Simulation summary

r²SCAN run on chalcopyrite MgSiAs2 (I-42d), (110) surface, 10.5 Å film finished: electron affinity χ = 4.28 eV
r²SCAN+D3(BJ)-ATM run on InGaAl2N4 (I-4), (100) surface, 6.8 Å film finished: electron affinity χ = 4.62 eV